Simulation summary

| Crystal | Symmetry | System | Functional | Remark | Result |
|---|---|---|---|---|---|
| orthorhombic IrPO$_{4}$ | Imma | - | r²SCAN | - | electronic permittivity behind the polarons 4.12; static permittivity behind the polarons 5.9 |
| monoclinic Y$_{4}$Si$_{3}$H$_{4}$Br$_{4}$F$_{10}$ | C2/m | - | an independent-particle absorption spectrum (r2SCAN, shifted to HSE06's gap) | - | calculated height of the onset of absorption above the band gap 0.14 eV; birefringence at 589 nm 0.375; refractive index at 589 nm 1.88 |
| Ni(ClO3)2 | P21 | - | r2SCAN+U | the magnetic order is undecided | largest atomic moment 1.73 μB; magnetisation 0.19 T; lead of parallel spins over the best other order 0.0 meV per magnetic atom |
| orthorhombic Y$_{4}$CuTe$_{4}$ | Pnma | - | r²SCAN | - | density 6.07 g/cm³; energy above competing phases 177 meV/atom; cohesive energy 4.50 eV/atom; states at Fermi level 0.36 per eV per atom |
| tetragonal Hf$_{2}$Nb$_{9}$Tc(001) | P4/mmm | - | r²SCAN | - | surface energy 1.85 J/m² |
| Pt2Cu3 | P63/mmc | - | r²SCAN | - | density 14.52 g/cm³; energy above competing phases 46 meV/atom; cohesive energy 4.74 eV/atom; states at Fermi level 0.36 per eV per atom |
| Sn2TeS | Pmn21 | temperature: 900, bands: hse06, carriers: holes, doping: 19 | AMSET without the carriers' screening of phonons (r2SCAN's bands fitted to HSE06's, with spin-orbit coupling) | - | share of polar phonons in the pure crystal's scattering of holes at 900 K 81 %; rate at which polar phonons scatter holes in the pure crystal at 900 K 121.7 per ps; Seebeck coefficient with 10¹⁹ holes per cm³ at 900 K by AMSET 348 μV/K |
| Na3Se4 | C2 | - | r2SCAN+rVV10 | - | bulk modulus 26 GPa |
| tetragonal TlGa$_{5}$Te$_{8}$(301) | I$\bar{4}$m2 | - | r2SCAN+rVV10 | - | surface energy 0.43 J/m² |
| trigonal ordered Sc$_{0.125}$Al$_{0.875}$N | P3m1 | - | r²SCAN | - | net magnetic moment 0.00 μB per atom |
| orthorhombic CsRbMgGeTe$_{4}$ | I222 | - | r2SCAN+rVV10 | - | shear modulus 11 GPa; Young's modulus 28 GPa |
| MgAlAsSe | R3m | temperature: 300, grain: 20 | Boltzmann equation in r2SCAN | - | mean lattice thermal conductivity at 300 K by the Boltzmann equation in r2SCAN 29.64 W/(m K); lattice thermal conductivity in its worst direction at 300 K by the Boltzmann equation in r2SCAN 22.67 W/(m K); ratio of the best direction's lattice thermal conductivity to the worst's at 300 K by the Boltzmann equation in r2SCAN 1.46; mean width of the phonons, as a share of their frequency, at 300 K by the Boltzmann equation in r2SCAN 0.49 %; share of the lattice thermal conductivity that is tunnelling between modes at 300 K by the Boltzmann equation in r2SCAN 0.20 %; mean lattice thermal conductivity in r2SCAN at 300 K in grains of 20 nm 5.6 W/(m K) |